1. perovskite-phase SrZrO3 with Si occupying 1 of the Zr sites in 8 formula units, R-3, fully optimized at zero pressure, pseudocubic axes ordered a ≤ b ≤ c, single-domain fixed-cell response at 0 K: r2SCAN+rVV10 with PBEsol's Born charges and ε∞ (remark: this method missed its lab check) lowest principal static permittivity 35.5, middle principal static permittivity 35.5, highest principal static permittivity 63.7
2. perovskite-phase SrTiO3 with Ba occupying 4 of the Sr sites in 8 formula units, one quasi-random cell, (111) film at 0% biaxial strain, space group Cc, pseudocubic axes a ≤ b ≤ c, single domain at 0 K and fixed strain: r2SCAN+rVV10 with PBEsol's Born charges and ε∞ (remark: this method missed its lab check; for one orientation of the dopants; the cell is polar, so this may be a frozen ferroelectric's response; omits the quantum motion that keeps real SrTiO3 non-polar) lowest principal static permittivity 60.1, middle principal static permittivity 125, highest principal static permittivity 144
3. Hf_Mg + V_Mg co-doped rocksalt MgO (2 and 2 per 16 f.u.), lowest-energy ordering found, zero-stress cell, space group C2/m, pseudocubic lattice parameters a ≤ b ≤ c, single domain at 0 K under fixed strain: r2SCAN+rVV10 with PBEsol's Born charges and ε∞ (remark: this method missed its lab check; r2SCAN+rVV10 misses the rise in permittivity seen in real (Be,Mg)O films) lowest principal static permittivity 9.62, middle principal static permittivity 12.8, highest principal static permittivity 14.1
4. Mg-doped rock-salt SrO (2 Mg replacing Sr in 16 formula units), a single quasirandom cell relaxed at zero stress, Cm, a ≤ b ≤ c in the pseudocubic frame, one domain at 0 K, clamped strain: LDA (remark: the same calculation in r2SCAN+rVV10 missed its lab check) lowest principal static permittivity 19.4, middle principal static permittivity 20.3, highest principal static permittivity 39.1
5. perovskite SrHfO3 with 1 La and 1 K co-substituted on the Sr site in 8 formula units, most stable configuration found, fully relaxed, Pm symmetry, pseudocubic a ≤ b ≤ c, clamped single-domain values at 0 K: GGA-PBEsol (remark: the same calculation in r2SCAN+rVV10 missed its lab check) lowest principal static permittivity 26.8, middle principal static permittivity 29.9, highest principal static permittivity 31.9
6. rutile-phase TiO2 containing 1 Ga and 1 Sb in place of Ti atoms per 16 formula units, lowest-energy configuration found, zero stress, Fmm2, ideal rutile axes a ≤ b, single domain at 0 K, clamped strain: LDA (remark: the same calculation in r2SCAN+rVV10 missed its lab check; functionals disagree over twofold along one direction; the cell is polar, so this may be a frozen ferroelectric's response; undoped rutile TiO2 comes out much too soft) lowest principal static permittivity 167, middle principal static permittivity 186, highest principal static permittivity 266